First-principles data

Calculations on HfZr3O8 (space group P-42m) with MACE-MPA-0 (machine-learned potential) yield an E_form of -3.5 eV atom⁻¹.

With PBE+D3(BJ), we obtain for trigonal SnMoSSe3 (space group P3m1) an E_form of -0.3 eV atom⁻¹.

Calculations on monoclinic InGaAlSb3 (space group Cm) (space group Cm (form 1) before optimization) with DFT-PBEsol yield an E_form of -0.1 eV atom⁻¹.

Calculations on orthorhombic TiNb3Ni12 (space group Pmm2) with DFT-PBE yield an E_form of -0.3 eV atom⁻¹.

With DFT (LDA), we obtain for a sheet of GeTaVS6 an E_form of -0.8 eV atom⁻¹.

With PET-OMat-S (machine-learned potential), we obtain for tetragonal FeCoPt (space group I4mm) an E_form of -0.1 eV atom⁻¹.

With DFT-PBE, we obtain for trigonal ZrTaNb4N6 (space group P3m1) (remark: doubtful: it includes the strain energy of another functional's geometry) an E_form of -1.4 eV atom⁻¹.

With DFT-PBEsol, we obtain for rhombohedral ordered Sc0.5Al0.5N (space group R-3m) (R-3m atomic arrangement with 12% mixed pairs) an E_form of -1.7 eV atom⁻¹.

With PET-OMat-S (machine-learned potential), we obtain for monoclinic PtIrGeSi (space group Pm) an E_form of -0.6 eV atom⁻¹.

Calculations on Co3PtSi4 (space group R3) with DFT-PBE yield an E_form of -0.5 eV atom⁻¹.

With DFT-PBE, we obtain for GeMoCSn (space group P3m1) an E_form of 0.7 eV atom⁻¹.

With DFT-PBE, we obtain for Li2Ag4PtNi (space group R-3m) an E_form of -0.1 eV atom⁻¹.

With DFT-PBE, we obtain for hexagonal Au2CuSn3 (space group P63/mcm) an E_form of -0.1 eV atom⁻¹.

Calculations on hexagonal zinc telluride (space group P63mc) with MACE-MPA-0+D3(BJ) (machine-learned potential) yield an E_form of -0.4 eV atom⁻¹. In experiments on ZnTe (F-43m), the formation enthalpy is -28.1 kcal/mol (298 K).

Calculations on tetragonal Pb2HgSn2Te5 (space group P4mm) with DFT-PBEsol yield an E_form of -0.1 eV atom⁻¹.

Calculations on ZrNb2IrSi4 (space group Pm) with MS2 (remark: doubtful: it includes the strain energy of another functional's geometry) yield an E_form of -0.4 eV atom⁻¹.

With DFT-PBEsol, we obtain for hexagonal IrNiGe (space group P63/mmc) an E_form of -0.2 eV atom⁻¹.

With DFT-r2SCAN, we obtain for tetragonal ordered SrHf0.5Zr0.5O3 (space group I4/m) an E_form of -3.7 eV atom⁻¹.

Calculations on monoclinic ordered Hf0.5Ti0.5WSi2 (space group Pm) with DFT (LDA) (remark: doubtful: it includes the strain energy of another functional's geometry) yield an E_form of -0.4 eV atom⁻¹.

With DFT-r2SCAN, we obtain for orthorhombic niobium disilicide (space group Cmcm) an E_form of -0.4 eV atom⁻¹. Measurements on NbSi2 (P6222) find a formation enthalpy of -138.2 kJ/mol.

Calculations on orthorhombic KV6Au4 (space group Fddd) with DFT-PBE yield an E_form of 0.2 eV atom⁻¹.

Calculations on trigonal TaWMo3P5 (space group P3m1) with DFT-PBEsol yield an E_form of -0.8 eV atom⁻¹.

Calculations on rhombohedral Pb3CdSe4 (space group R-3m) with DFT-PBEsol yield an E_form of -0.5 eV atom⁻¹.

With LAK, we obtain for tetragonal LaLuAl2O6 (space group P4/mmm) (remark: doubtful: it includes the strain energy of another functional's geometry) an E_form of -3.5 eV atom⁻¹.

With MACE-MPA-0 (machine-learned potential), we obtain for monoclinic ordered Sn0.5Si0.5O2 (space group P21) an E_form of -2.2 eV atom⁻¹.

With MACE-MPA-0 (machine-learned potential), we obtain for monoclinic Al5InAs6 (space group Cm) an E_form of -0.4 eV atom⁻¹.

Calculations on trigonal ordered WSe1.5Te0.5 (space group P-3m1) (P-3m1 atomic arrangement with 24% mixed pairs) with PET-OMAD-S+D3(BJ) (machine-learned potential) yield an E_form of -0.4 eV atom⁻¹.

With LAK, we obtain for orthorhombic ditantalum pentoxide (space group Cmmm) (remark: doubtful: it includes the strain energy of another functional's geometry) an E_form of -3.2 eV atom⁻¹. When Ta2O5 (orthorhombic) is measured, the formation enthalpy is -2048 kJ/mol.

With DFT-PBE, we obtain for tetragonal Y2AgCuCl8 (space group P-4) an E_form of -1.6 eV atom⁻¹.

Calculations on hexagonal Na6NAs (space group P-6m2) with PET-MAD-S 1.6 (machine-learned potential) yield an E_form of -0.1 eV atom⁻¹.

Calculations on GeSnF4 (space group P4/nmm) with DFT (LDA) (remark: doubtful: it includes the strain energy of another functional's geometry) yield an E_form of -2.2 eV atom⁻¹.

With DFT-PBEsol, we obtain for Mn2PCl (space group R-3m) (remark: not the ground state) an E_form of -0.3 eV atom⁻¹.